At the r2SCAN+rVV10 level, C5H9DyN2O8 (C2221) shows a mean Bader atomic volume of nitrogen of 17.4 Å3, a mean Bader atomic volume of hydrogen of 4.6 Å3, a mean Bader atomic volume of dysprosium of 12.9 Å3, a mean Bader atomic volume of carbon of 6.4 Å3 and a mean Bader atomic volume of oxygen of 15.3 Å3.

At the r²SCAN level, In3 La1 Sc2 (P4/mmm) shows a bulk elastic modulus of 64 GPa.

At the r2SCAN+U level, Mg2 Mo1 O6 Sc1 (P1) shows a 3d-projected electron count per Sc site in the occupied bands of 1.2, an occupied Sc 3d band center relative to the valence band maximum of -4.00 eV, a 4d-projected electron count per Mo site in the occupied bands of 3.5, an occupied Mo 4d band center relative to the valence band maximum of -4.92 eV, a 2p-projected electron count per O site in the occupied bands of 5.1 and an occupied O 2p band center relative to the valence band maximum of -3.57 eV.

At the r²SCAN level, Cu1 S8 V4 (F-43m) shows a net spin moment of 0.40 μB per atom.

At the r2SCAN+rVV10 level, RhBi2 (Pnnm) shows an absorptive part of the interband relative permittivity at 0.5 eV of 32, an absorptive part of the interband relative permittivity at 0.75 eV of 30, an absorptive part of the interband relative permittivity at 1 eV of 24, an absorptive part of the interband relative permittivity at 1.25 eV of 23, an absorptive part of the interband relative permittivity at 1.5 eV of 21 and an absorptive part of the interband relative permittivity at 2 eV of 24.

According to r²SCAN, Be1 In1 La3 S7 (P63) has an energy above the hull (EAH) of 76 meV per atom, a cohesive energy (E_coh) of 5.09 eV/atom and a theoretical density of 4.54 g/cm^3.

At the r2SCAN+rVV10 level, C13H16N2O9 (P21) shows a 2p-projected electron count per C site in the occupied bands of 2.4, an occupied C 2p band center relative to the valence band maximum of -5.34 eV, a 1s-projected electron count per H site in the occupied bands of 0.6, an occupied H 1s band center relative to the valence band maximum of -5.42 eV, a 2p-projected electron count per O site in the occupied bands of 4.6 and an occupied O 2p band center relative to the valence band maximum of -3.52 eV.

At the r²SCAN level, Au2 Co1 Y6 (P21/c) shows a Fermi-level DOS including spin-orbit effects of 0.94 per eV per atom.

At the HSE06 level, O5 Rb2 Ti2 (C2/m) shows a calculated lowest direct bandgap of 5.15 eV and a calculated band gap with SOC of 5.15 eV.

At the r2SCAN+U level, Mn2 O12 Tb5 (C2/m) shows a cell volume per atom of 12.8 Å^3/atom.

At the r²SCAN level, As1 Nb1 Zr1 (Pnma) shows a ⟨ε2^inter⟩ (800–2500 nm) of 36.

According to r2SCAN shifted to the HSE06 gap, B1 La3 O9 Tc1 (P63) has a long-wavelength index of refraction of 2.13, an optical permittivity ε_opt of 4.53, a refractive index at 589 nm of 2.21, a double refraction at long wavelengths of 0.080, a birefringence at 589 nm of 0.109 and a photon energy hν at the 1 per micron onset of direct absorption of 2.55 eV.

At the r2SCAN+rVV10 level, Ge1 Sc1 Te3 (P21/m) shows an EFG tensor eigenvalue Vzz for Sc of -0.97 ×10²¹ V/m², a ηQ(Sc) of 0.11, an unsigned quadrupole coupling constant (QCC) of Sc of 5.16 MHz, a highest Sc NQR frequency of 1.10 MHz, an EFG tensor eigenvalue Vzz for Ge of 2.98 ×10²¹ V/m² and a ηQ(Ge) of 0.05.

At the r²SCAN level, C2 Mg1 Sn1 Zr4 (P-6m2) shows a 2p-projected electron count per C site in the occupied bands of 3.3 and an occupied C 2p band center relative to the Fermi level of -3.29 eV.

At the r2SCAN+U level, Ba1 Mn3 O38 Ti18 (P-1) shows a bulk elastic modulus of 178 GPa.

At the HSE06 level, Ba1 Bi1 N1 O5 (Cm) shows a calculated band-gap energy of 3.36 eV.

According to r2SCAN+rVV10, Rb1 Sb1 Se2 (P-1) has a 24 component of the elastic stiffness tensor in Voigt notation of 0.4 GPa, a 25 component of the elastic stiffness tensor in Voigt notation of 0.3 GPa, a 26 component of the elastic stiffness tensor in Voigt notation of -1.0 GPa, a 34 component of the elastic stiffness tensor in Voigt notation of -1.9 GPa, a 35 component of the elastic stiffness tensor in Voigt notation of -7.1 GPa and a 36 component of the elastic stiffness tensor in Voigt notation of 0.3 GPa.

At the r²SCAN level, B2 C1 Co2 Y1 (I4/mmm) shows a reflectivity for light of wavelength 450 nm of 53 %, a reflectivity for light of wavelength 550 nm of 58 %, a reflectivity for light of wavelength 633 nm of 57 % and a reflectivity for light of wavelength 650 nm of 56 %.

At the r2SCAN+rVV10 level, CsGd2CuTeS3 (Cmcm) shows a me* of 0.57 m_e.

According to r2SCAN+U, CsInUBr6 (P-31c) has an energy above the hull (EAH) of 67 meV per atom and a theoretical density of 3.89 g/cm^3.

At the r2SCAN+rVV10 level, Ba5 I4 In1 (I4/m) shows a 5p-projected electron count per Ba site in the occupied bands of 6.0, an occupied Ba 5p band center relative to the Fermi level of -14.88 eV, a 5s-projected electron count per In site in the occupied bands of 1.6, an occupied In 5s band center relative to the Fermi level of -4.60 eV, a 5p-projected electron count per In site in the occupied bands of 3.9 and an occupied In 5p band center relative to the Fermi level of -0.56 eV.

According to r²SCAN, Ba3 K1 Nb1 O6 (R-3c) has a cell volume per atom of 17.4 Å^3/atom.

According to r²SCAN, Li2GdIO6 (R-3) has an unsigned quadrupole coupling constant (QCC) of Gd of 576 MHz, a highest Gd NQR frequency of 288 MHz, an EFG tensor eigenvalue Vzz for I of -0.54 ×10²¹ V/m², a ηQ(I) of 0.00, an unsigned quadrupole coupling constant (QCC) of I of 9.02 MHz and a highest I NQR frequency of 2.71 MHz.

At the r2SCAN+U level, FeAu3O6 (C2/m) shows an effective mass mn* for electrons 16° away from [101] of 0.49 m_e, an effective mass of electrons along the crystallographic b axis of 4.4 m_e and an effective mass mn* for electrons 24° away from [10−1] of 5.1 m_e.